With r²SCAN+U, we obtain for FeO8RbRu2 [C2/m] a valence-band separation Ev1 − Ev2 within the VBM spin channel of 0.38 eV.

With r²SCAN+rVV10, we obtain for CrInSe3 [Pnma] a valence-band separation Ev1 − Ev2 within the VBM spin channel of 0.00 eV.

With r²SCAN+U, we obtain for Cr2CuO8Pa [I-4m2] a valence-band separation Ev1 − Ev2 within the VBM spin channel of 0.03 eV.

With r2SCAN, we obtain for Cr4O2SeS [Pm] a valence-band separation Ev1 − Ev2 within the VBM spin channel of 0.00 eV.

Calculations on CrHf2S6Tl2 [C2/m] with r2SCAN yield a valence-band separation Ev1 − Ev2 within the VBM spin channel of 1.21 eV.

With r²SCAN+U, we obtain for Ba5Nd8Mn4O21 [I4/m] a valence-band separation Ev1 − Ev2 within the VBM spin channel of 0.00 eV.

With r2SCAN, we obtain for Al2AmSi2O8 [P-3c1] a valence-band separation Ev1 − Ev2 within the VBM spin channel of 0.00 eV.

Calculations on F6PdRu [R-3] with r2SCAN yield a valence-band separation Ev1 − Ev2 within the VBM spin channel of 0.67 eV.

Calculations on BaF8K2U [I-4m2] with r²SCAN+U yield a valence-band separation Ev1 − Ev2 within the VBM spin channel of 0.04 eV.

With r²SCAN+U+rVV10, we obtain for Br8Co2KRb [P1] a valence-band separation Ev1 − Ev2 within the VBM spin channel of 0.01 eV.

With r2SCAN, we obtain for CdF6Hg [R-3] a valence-band separation Ev1 − Ev2 within the VBM spin channel of 0.00 eV.

With r2SCAN, we obtain for AmBa2O6Zn [Fm-3m] a valence-band separation Ev1 − Ev2 within the VBM spin channel of 0.01 eV.

With r2SCAN, we obtain for IrO6SiSr [P312] a valence-band separation Ev1 − Ev2 within the VBM spin channel of 0.16 eV.

Calculations on ZnMn2O4 [I41/a] with r²SCAN+U yield a valence-band separation Ev1 − Ev2 within the VBM spin channel of 0.06 eV.

Calculations on TlAg2MoCl6 [R-3] with r²SCAN+U+rVV10 yield a valence-band separation Ev1 − Ev2 within the VBM spin channel of 0.00 eV.

Calculations on ZnMnTeO6 [P-31c] with r²SCAN+U yield a valence-band separation Ev1 − Ev2 within the VBM spin channel of 0.05 eV.

Calculations on GaMoO4 [I4_1md] with r²SCAN+U yield a valence-band separation Ev1 − Ev2 within the VBM spin channel of 0.47 eV.

With r2SCAN, we obtain for LiMnNp2O8 [Cmmm] a valence-band separation Ev1 − Ev2 within the VBM spin channel of 0.00 eV.

With r²SCAN+U, we obtain for CeO8P2Rb3 [P-3m1] a valence-band separation Ev1 − Ev2 within the VBM spin channel of 2.32 eV and an energy offset to the valence-band maximum of the other spin channel of 2.33 eV.

With r²SCAN+rVV10, we obtain for Cs2NaEuBr6 [Fm-3m] a valence-band separation Ev1 − Ev2 within the VBM spin channel of 0.00 eV.

Calculations on Ba3S5V [Pnma] with r²SCAN+rVV10 yield a valence-band separation Ev1 − Ev2 within the VBM spin channel of 0.05 eV.

Calculations on Rb5Te5U [C2/m] with r²SCAN+rVV10 yield a valence-band separation Ev1 − Ev2 within the VBM spin channel of 0.00 eV.

With r2SCAN, we obtain for K2RhTe3O12 [R-3m] a valence-band separation Ev1 − Ev2 within the VBM spin channel of 0.24 eV.

With r²SCAN+U+rVV10, we obtain for KTlMoCl6 [P-31c] a valence-band separation Ev1 − Ev2 within the VBM spin channel of 0.12 eV.